Simulation summary

## trigonal Be4P2Te [#156]
r2SCAN+rVV10 results
volume: 16 Å³ per atom

## monoclinic Y5C3P [#11]
r2SCAN results
volume: 19 Å³ per atom

## RbKPt [P63/mmc]
r2SCAN results
volume: 32 Å³ per atom

## monoclinic NiAuTe [#12]
r2SCAN results
formation energy: -0.1 eV per atom

## monoclinic Y2ZnRuO6 [#11]
r2SCAN results
calculated band gap: 0.8 eV

## BaSnMoO6 [P312]
r2SCAN results
magnetic moment: 0.0 μB per atom

## monoclinic RbFeSiO4 [#8]
r2SCAN results
largest atomic moment: 3.58 μB
magnetisation: 0.00 T
lead of parallel spins over the best other order: -189.1 meV per magnetic atom

## monoclinic Pd2SnRuTe6 [#6]
r2SCAN+rVV10 results
magnetic moment: 0.0 μB per atom

## hexagonal Co2BeB(10-11) surface [#187]
r2SCAN results
surface energy: 2.3 J/m²

## trigonal Mo2C(11-21) surface [#162]
r2SCAN results
work function: 4.7 eV
measured: Mo2C (phase not stated): work function 4.74 eV

## triclinic SrFeSi2O6 [#2]
r2SCAN+U results
largest atomic moment: 3.49 μB
magnetisation: 0.00 T
lead of parallel spins over the best other order: -2 meV per magnetic atom

## beta-PdH(1 1 1) surface
r2SCAN results
surface energy: 0.5 J/m²